| Compound | Case | Theory | Remark | Result |
|---|---|---|---|---|
| isolated neutral Zn–Zn diatomic system | lowest-energy state found, separate α and β spatial orbitals | scalar-relativistic ωB97M-V | unlike r2SCAN's | difference between the numbers of majority- and minority-spin electrons at 0.45 Å 0.00; difference between the numbers of majority- and minority-spin electrons at 0.5 Å 0.00; difference between the numbers of majority- and minority-spin electrons at 1.4 Å 0.00 |
| an isolated pair of neutral Ru atoms | lowest electronic state found, spin-unrestricted | scalar-relativistic LDA | unlike r2SCAN's | difference between the numbers of majority- and minority-spin electrons at 0.35 Å 2; difference between the numbers of majority- and minority-spin electrons at 0.7 Å 4; difference between the numbers of majority- and minority-spin electrons at 1.2 Å 0.00 |
| free pair of neutral krypton and lead atoms | lowest-energy state found, separate α and β spatial orbitals | scalar-relativistic CCSD(T) | unlike r2SCAN's | difference between the numbers of majority- and minority-spin electrons at 0.6 Å 2 |
| free pair of neutral argon and tellurium atoms | lowest-energy state found, separate α and β spatial orbitals | scalar-relativistic r2SCAN | - | difference between the numbers of majority- and minority-spin electrons at 2 Å 0.00; difference between the numbers of majority- and minority-spin electrons at 2.2 Å 0.00; difference between the numbers of majority- and minority-spin electrons at 2.4 Å 0.00; difference between the numbers of majority- and minority-spin electrons at 2.6 Å 2; difference between the numbers of majority- and minority-spin electrons at 2.8 Å 2; difference between the numbers of majority- and minority-spin electrons at 3 Å 2 |
| free pair of neutral chlorine and yttrium atoms | lowest-energy state found, separate α and β spatial orbitals | scalar-relativistic r2SCAN | spin-contaminated, so the true ground state's may differ | difference between the numbers of majority- and minority-spin electrons at 1.1 Å 0.00 |
| free pair of neutral phosphorus and chlorine atoms | lowest-energy state found, separate α and β spatial orbitals | scalar-relativistic MP2 | unlike r2SCAN's | difference between the numbers of majority- and minority-spin electrons at 0.4 Å 2; difference between the numbers of majority- and minority-spin electrons at 0.45 Å 2; difference between the numbers of majority- and minority-spin electrons at 0.5 Å 2; difference between the numbers of majority- and minority-spin electrons at 0.6 Å 2; difference between the numbers of majority- and minority-spin electrons at 0.7 Å 2 |
| free pair of neutral fluorine and bromine atoms | lowest-energy state found, separate α and β spatial orbitals | scalar-relativistic r2SCAN | - | difference between the numbers of majority- and minority-spin electrons at 0.15 Å 2; difference between the numbers of majority- and minority-spin electrons at 0.2 Å 2; difference between the numbers of majority- and minority-spin electrons at 0.25 Å 0.00; difference between the numbers of majority- and minority-spin electrons at 0.3 Å 0.00; difference between the numbers of majority- and minority-spin electrons at 0.35 Å 0.00; difference between the numbers of majority- and minority-spin electrons at 0.4 Å 0.00 |
| an isolated pair of neutral Na and Zn atoms | lowest electronic state found, spin-unrestricted | scalar-relativistic r2SCAN | - | difference between the numbers of majority- and minority-spin electrons at 0.45 Å 1; difference between the numbers of majority- and minority-spin electrons at 0.5 Å 3; difference between the numbers of majority- and minority-spin electrons at 0.6 Å 3; difference between the numbers of majority- and minority-spin electrons at 0.7 Å 3; difference between the numbers of majority- and minority-spin electrons at 0.8 Å 3; difference between the numbers of majority- and minority-spin electrons at 0.9 Å 1 |
| free pair of neutral lithium and mercury atoms | lowest-energy state found, separate α and β spatial orbitals | scalar-relativistic r2SCAN | - | difference between the numbers of majority- and minority-spin electrons at 1.5 Å 1; difference between the numbers of majority- and minority-spin electrons at 1.6 Å 1; difference between the numbers of majority- and minority-spin electrons at 1.8 Å 1; difference between the numbers of majority- and minority-spin electrons at 2 Å 1; difference between the numbers of majority- and minority-spin electrons at 2.2 Å 1; difference between the numbers of majority- and minority-spin electrons at 2.4 Å 1 |
| free pair of neutral titanium and hafnium atoms | lowest-energy state found, separate α and β spatial orbitals | scalar-relativistic CCSD(T) | unlike r2SCAN's | difference between the numbers of majority- and minority-spin electrons at 1.3 Å 2; difference between the numbers of majority- and minority-spin electrons at 1.4 Å 2; difference between the numbers of majority- and minority-spin electrons at 1.5 Å 2; difference between the numbers of majority- and minority-spin electrons at 1.6 Å 2 |
| free pair of neutral hydrogen and carbon atoms | lowest-energy state found, separate α and β spatial orbitals | scalar-relativistic r2SCAN | - | difference between the numbers of majority- and minority-spin electrons at 0.05 Å 3; difference between the numbers of majority- and minority-spin electrons at 0.07 Å 3; difference between the numbers of majority- and minority-spin electrons at 0.1 Å 3; difference between the numbers of majority- and minority-spin electrons at 0.125 Å 3; difference between the numbers of majority- and minority-spin electrons at 0.15 Å 3; difference between the numbers of majority- and minority-spin electrons at 0.2 Å 3 |
| free pair of neutral arsenic and zirconium atoms | lowest-energy state found, separate α and β spatial orbitals | scalar-relativistic PBE0 | unlike r2SCAN's | difference between the numbers of majority- and minority-spin electrons at 1.6 Å 1 |